First-principles data

Task: estimate the r2SCAN ΔSCF result for vanadium (V, which isn't a vacancy) on Si's site next to interstitial C in 4H-SiC (space group P63mc) (4H polytype, charge -1, on the Si site with 4 C at 1.88 to 1.89 Å and the C site with 4 Si at 1.89 Å, atom: V with 5 C at 1.63 to 2.47 Å, part of the defect) (remark: such values missed their lab check, which had only other elements).
Answer: core-level V 2p binding-energy shift relative to vanadium (V, not a vacancy) on Si's site at charge +1 -3.51 eV, initial-state component of the V 2p binding-energy shift, referenced to vanadium (V, not a vacancy) on the Si site, q = +1 -3.72 eV and screening (final-state) component of the V 2p binding-energy shift vs. vanadium (V) substituting on the Si site, charge +1 0.21 eV